Co8 Ga1 Hf3 [R3m] by r²SCAN+DMFT at 600 K with a fixed double counting (remark: with mostly assumed scattering) => paramagnetic DMFT electronic thermal conductivity at 600 K 15.2 W/m-K
stannic sulfide (SnS₂) [Pa3̄] by r²SCAN+rVV10 => magnetization M 0.00 μB/atom
Al14 Mg3 O24 [Cm] by r2SCAN meta-GGA => formation energy per atom -3.26 eV/atom
Ta1 W7 [P4/mmm] by r²SCAN+rVV10 => mean atomic volume 16.0 Å³/atom
Sn1 Ti3 [Pm3̄m] by r²SCAN+rVV10 => bulk modulus 112 GPa
As3 Ho4 S1 [I4/mmm] by r2SCAN meta-GGA => D_calc 8.21 g/cc, energy above the convex hull of competing phases 0 meV per atom, Fermi-level density of states 0.20 per eV per atom
Hf2In4C5 [R-3m], (0001) surface by r2SCAN meta-GGA => surface energy σ 0.34 J/m^2
magnesium monoxide (MgO) [F4̄3m], temperature: 600 by Boltzmann equation in r²SCAN+rVV10 => isotropic average of the lattice thermal conductivity tensor at 600 K (Boltzmann transport, r2SCAN meta-GGA) 59.22 W/m-K, r2SCAN BTE phonon thermal conductivity κ_ph in the direction of poorest heat conduction at 600 K 59.22 W/m-K, max-to-min anisotropy ratio of the phonon thermal conductivity at 600 K from r²SCAN BTE calculations 1.00, r2SCAN Boltzmann-equation mean phonon linewidth relative to frequency at 600 K 1.19 %
Ba1 Ca1 Sn1 [Pnma] by r²SCAN+rVV10 => formation energy per atom -0.84 eV/atom
Li2 S3 Si1 [Cmc2₁] by r2SCAN meta-GGA => r2SCAN phonon thermal conductivity in the a direction at 300 K from Boltzmann transport theory 4.94 W/m-K, lattice contribution to the thermal conductivity along b at 300 K (Boltzmann transport, r2SCAN meta-GGA) 6.21 W/m-K, lattice thermal conductivity along the c axis at 300 K (BTE, r2SCAN) 7.41 W/m-K, MFP below which phonons contribute 50% of κ_lat at 300 K (r²SCAN, BTE) 70.1 nm, direction-averaged phonon thermal conductivity of the isotopically pure crystal at 300 K from the Boltzmann transport equation with r2SCAN 6.25 W/m-K, relative weight of four-phonon processes in the scattering of heat-conducting phonons at 300 K (r2SCAN Boltzmann transport) 14.2 %
Co3 Sn2 Ti2 [R3m] by r2SCAN meta-GGA => D_calc 7.98 g/cc, energy above the convex hull of competing phases 23 meV per atom, cohesive energy per atom 4.64 eV/atom, Fermi-level density of states 0.67 per eV per atom
Bi2 Cl1 O4 Tm1 [P4/mmm] by r²SCAN+rVV10 => D_calc 8.85 g/cc, energy above the convex hull of competing phases -74 meV per atom
Co3 Fe4 [R3̄m] by r2SCAN meta-GGA => bulk modulus 198 GPa
Nb13In3 [Fm-3], (311) surface by r2SCAN meta-GGA => surface energy σ 2.18 J/m^2
Ga2 O1 Ti6 [Fm3̄m] by Boltzmann equation in r²SCAN => off-diagonal fraction κ_OD/κ_L at 300 K (BTE, r2SCAN) 2.84 %, max-to-min anisotropy ratio of the phonon thermal conductivity at 300 K from r²SCAN BTE calculations 1.00, r2SCAN BTE phonon thermal conductivity κ_ph in the direction of poorest heat conduction at 300 K 12.89 W/m-K, r2SCAN Boltzmann-equation mean phonon linewidth relative to frequency at 300 K 0.76 %, orientationally averaged κ_lat at 300 K from r2SCAN 12.9 W/m-K
ordered GaAs₀.₂₅P₀.₇₅ [P4̄3m], temperature: 300 by DFT (PBEsol) => κ_lat,c (300 K, BTE, PBEsol) 43.75 W/m-K
K2 Pd3 Se4 [Fddd] by HSE06 hybrid DFT => calculated minimum vertical gap between the valence and conduction bands 1.62 eV
Ge1 Li2 Pd1 [F4̄3m] by DFT (PBEsol) => mean atomic volume 13.4 Å³/atom
TiSnO4 [P-421m] by HSE06, of the electrons alone, at long wavelengths => Δn 0.114, refractive index 2.199
CaCu4P2 [P21/c] by r2SCAN meta-GGA => mean atomic volume 14.8 Å³/atom
C1 In1 Lu2 [P6₃/mmc] by r²SCAN, from the Fermi surface => average Drude plasma frequency 3.70 eV
YZr3Ir2 [Pmc21] by r2SCAN meta-GGA => photon-energy span of the hyperbolic band 0.00 eV, C*_ab 4, L* value 74, colour coordinate a* 1, colour coordinate b* 4, lowest of the three principal plasma energies 2.40 eV
Ir3 Si1(101) slab [I4/mcm] by DFT (PBEsol) => work function φ 5.18 eV
CuPt-ordered In2SbAs [R3m], (11-26) surface by r²SCAN+rVV10 => surface energy σ 0.66 J/m^2
Nb2 Se1 Te2 [P2₁/m] by PBEsol with the coupling to phonons, with spin-orbit coupling => Sommerfeld coefficient with SOC 9.43 mJ/(mol K²)
In2TiO5 [Pnma] by r2SCAN meta-GGA => mean atomic volume 11.9 Å³/atom
In3 Sc3 Zr2 [Immm] by r2SCAN meta-GGA => G 44 GPa, E 112 GPa
ordered Zr₄.₅Ti₀.₅In [P4/mmm] by isotropic Eliashberg theory in PBEsol => superconducting transition temperature from isotropic Eliashberg theory 4.1 K
FeCo3Ni3 [R3] by r2SCAN meta-GGA => bulk modulus 215 GPa
Ga2 Sb1 Se4 [P4/nnc], temperature: 900, bands: hse06, carriers: holes, doping: 19 by strained cells' stresses (r²SCAN+rVV10) => input longitudinal modulus for the AMSET calculation 56 GPa
Mg1 Mo2 O4 [Fd3̄m] by r²SCAN+U => r2SCAN+U BTE phonon MFP at 50% thermal conductivity accumulation at 300 K 166.7 nm, relative weight of four-phonon processes in the scattering of heat-conducting phonons at 300 K (r2SCAN+U Boltzmann transport) 19.0 %, r2SCAN+U isotope effect P = κ_pure/κ_nat − 1 on the lattice thermal conductivity at 300 K 8.2 %
thortveitite-type erbium pyrosilicate by r2SCAN meta-GGA => formation energy per atom -3.55 eV/atom